Computed values

hydrophilite (CaCl2), +2.4% biaxial strain in the (010) plane, other dimensions held
functional: HSE06@PBE
computed band gap: 6.67 eV
experimental value: unstrained CaCl2 (Pnnm): band gap 10.5 eV (single crystal, XPS and quantum yield)

FeMnNi [Fmm2], +1% uniaxial strain along [100]
functional: MEAM (force field)
strain-induced change in total energy: 0.314 meV per atom
axial stress under uniaxial loading (tensile positive): 0.870 GPa

MnNiSb [F-43m], on the lattice of MnPtSb
functional: SevenNet-l3i5 (machine-learned potential)
minimum optical phonon frequency ω_min at the Γ point (imaginary modes negative): 106.0 1/cm

Ga4AlP5 [Imm2], -1.5% biaxial strain in the (010) plane
functional: DFT-PBE
lattice constant a: 3.836 Å
b lattice parameter: 19.63 Å
cell parameter along the c axis: 5.421 Å
density ρ: 3.750 g cm⁻³
mean nearest-neighbour (NN) spacing: 2.359 Å
shortest Al nearest-neighbour distance: 2.355 Å